{"formula": "Cu substituting for Al at the Σ5 (210)[001] symmetric tilt grain boundary in L12 Al3Sc", "case": "substituting for Al 2.2 Å from the boundary plane, one solute atom per 1.12 nm²", "xc": "r²SCAN", "remark": "not checked against measurements", "segregation energy E_seg (zero: solute substituting in bulk Al3Sc, negative: bound) [eV]": -0.42}
{"formula": "Si substituting for Sc at the coincidence interface of Al3Sc(111) with O-terminated α-quartz SiO2(0001)", "case": "substituting on the most open Sc site, one solute atom per 0.87 nm², matched at 3:4 surface cells, rotated by 30°, SiO2 strained by 1.7% and 1.7%", "xc": "r²SCAN", "remark": "not checked against measurements; an idealized interface, with no sites tried inside the SiO2; the partner has distorted; a lower structure may exist; the solute relaxes over 1 Å off that site", "segregation energy E_seg (zero: solute substituting in bulk Al3Sc, negative: bound) [eV]": -1.66}